Simulation summary

| Formula | Symmetry | Case | Method | Remark | Result |
|---|---|---|---|---|---|
| monoclinic hafnium dioxide | P21/c | La_Hf–Mg_Hf center | DFT-r2SCAN | the host may rearrange around La_Hf–Mg_Hf(-1) | E(1-/3-) - E_VBM 1.08 eV |
| 3C-carborundum | - | H_i defect | DFT-HSE06 | - | E(1+/1-) - E_VBM 1.74 eV; E_CBM - E(1+/1-) 0.49 eV |
| zinc(II) sulfide | P3m1 | S_Zn defect, site 1b at 1/3 2/3 0.13 | DFT-HSE06 | - | E(1-/2-) - E_VBM 2.06 eV; E_CBM - E(1-/2-) 1.32 eV |
| RuSbS | P21/c | F on S's site | r2SCAN with HSE06 band edges | - | E(1+/0) - E_VBM 0.61 eV; E_CBM - E(1+/0) 0.93 eV; E(0/1-) - E_VBM 0.89 eV; E_CBM - E(0/1-) 0.65 eV |